{"formula": "Co3Pd", "case": "(0001) film, about 8 Å thick, with Ni for the outermost Pd", "xc": "hybrid DFT (HSE06)", "WF [eV]": 4.35}